Simulation summary

formula & space group & method & result & experiment \\
\hline
Na2Sr3O4 & R-3m & r2SCAN+rVV10 & density 4.36 g/cm³; energy above competing phases 13 meV/atom; cohesive energy 4.64 eV/atom & - \\
Pt$_{7}$Rh$_{3}$H$_{2}$ & R$\bar{3}$m, No. 166 & r2SCAN meta-GGA & density 18.13 g/cm³; energy above competing phases 41 meV/atom; cohesive energy 5.05 eV/atom; states at Fermi level 1.18 per eV per atom & - \\
Ti$_{2}$BiKO$_{6}$ & P4mm, No. 99 & DFT (PBEsol) & density 5.89 g/cm³ & K0.5Bi0.5TiO3 (alloy, tetragonal, P4mm): density 5.77 g/cm³ (ceramic, 298 K, X-ray density, powder XRD Rietveld) \\
NiTi$_{3}$H & P4$_{2}$/mmc, No. 131 & r2SCAN meta-GGA & density 5.37 g/cm³; energy above competing phases 105 meV/atom; cohesive energy 4.44 eV/atom; states at Fermi level 0.76 per eV per atom & - \\